Calculated properties

MS0 predicts that Zr3Ti3GaSb2 [P-62m] has a N(E) within ~0.4 eV of EF of 0.528 states/eV per atom. HSEsol predicts that the ordered PbSe0.5Te0.5 (100) surface [Pmn2_1] (thickness t = 11.1 Å) has an electron affinity (EA) of 4.01 eV. rVV10 gives SnTe [Fmmm] (remark: doubtful: it relaxed to a cell whose proportions differ from the given one's by over 8%) a N(E) within ~0.4 eV of EF of 0.255 states/eV per atom. PET-MAD-S 1.6 (machine-learned potential) gives CaAu4P2 [P4_2/mnm] an atomic volume of 18.9 Å^3/atom. PET-OMAD-S (machine-learned potential) gives the IrAl3 (001) surface [Cmcm] (thickness t = 12.7 Å) a surface energy of 1.91 J/m². r²SCAN gives Ta3Nb2Te4 [Cm] (remark: doubtful: it relaxed to a cell whose proportions differ from the given one's by over 8%) a formation energy per atom of -0.30 eV per atom. LDA predicts that ZrMo3S5Te3 [P3m1] has a N(E) within ~0.4 eV of EF of 0.299 states/eV per atom and a maximum site-projected spin moment of 0.000 μ_B. rev-vdW-DF2 gives an O-for-S substitution (OS) in Ca2SCl2 [R-3m] (1 out of 7) an energy of substitution of -0.69 eV. r²SCAN gives the (001) surface of Fe3N2 [Pnma] (5.5 Å film) a magnetization M of 1.71 μB per atom. PET-OMat-S (machine-learned potential) predicts that Pt4NiPd3Au4Ga4 [I4mm] has a bulk modulus B of 159 GPa. HSE12s gives the NiCu3 (001) surface [Pmmn] (thickness t = 12.9 Å) (remark: doubtful) a N(E) within ~0.2 eV of EF of 0.252 states/eV per atom. GGA-PBEsol gives the RhCo (001) surface [C2/m] (thickness t = 12.9 Å) a N(E) within ~0.2 eV of EF of 1.586 states/eV per atom, a spin polarization P close to the Fermi level of -10.06 % and a maximum site-projected spin moment of 1.859 μ_B. MACE-MPA-0 (machine-learned potential) predicts that a neutral vacancy on the Pd sublattice (VPd) in Sc2PtPd [P4/mmm] (32-atom host supercell, chemical potentials taken from the elemental phases) has a ΔEf of 1.91 eV. LDA gives a (001) surface slab of Sc5Bi4Se (~15 Å thick, indexed on the ordered crystal's axes) a vacuum work function of 3.99 eV. PBEsol+DMFT predicts that an Ir-for-Pt substitution (IrPt) (site 3 of 5) in Mn3Pt12Ga [P4/mmm] (dopant: Ir, 8.33%) has a maximum long-time d-shell magnetic moment in the paramagnetic phase of 3.876 μ_B and a largest instantaneous d-shell magnetic moment of 3.993 μ_B. optB86b-vdW gives a Cd-for-In substitution (CdIn) in Sc3InO2 [Pmmn] (1 out of 4) (remark: doubtful: it includes the strain energy of another functional's geometry) an energy of substitution of 0.35 eV. HSE06 predicts that W2Mo2Co [Cm] has a theoretical VBM–CBM gap of 0.00 eV. r²SCAN predicts that the (001) surface of Sr3Pd2Ge4 [C2/m] (17.5 Å film) has a vacuum work function of 3.42 eV. r²SCAN+D3(BJ) predicts that a sheet of Sn2TeSe6 has a theoretical largest spacing between adjacent energy levels near the Fermi level of 0.773 eV and a theoretical gap between the highest occupied and lowest unoccupied levels of 0.773 eV. r²SCAN gives a neutral vacancy on the Fe sublattice (VFe) in FeAlF6 [P-31c] (48 atoms per supercell) a net magnetic moment of the simulation cell (spin only) of 28 μ_B and a maximum site-projected spin moment of 4.201 μ_B. HSEsol gives La2Ir4RhGe3 [C222] a N(E) within ~0.4 eV of EF of 0.407 states/eV per atom. mBEEF gives the Hf2C (11-20) surface [R-3m] (thickness t = 4.9 Å) (remark: doubtful: the average over energy may be far from the value at the Fermi level itself, and can even change the other way) a N(E) within ~0.2 eV of EF of 0.802 states/eV per atom. HSE06 predicts that a Hf-for-Nb substitution (HfNb) in cubic Nb3Sn (1 out of 24) has a N(E) within ~0.4 eV of EF of 0.929 states/eV per atom. MACE-MPA-0 (machine-learned potential) predicts that Sc4Co2Cu [R-3m] has a Hill-averaged shear modulus GH of 26.26 GPa, a Young's modulus (Voigt–Reuss–Hill average) of 71.19 GPa, a stiffness matrix element C11 of 119.1 GPa, a stiffness matrix element C12 of 69.06 GPa, a stiffness matrix element C13 of 68.57 GPa and a stiffness matrix element C33 of 94.22 GPa.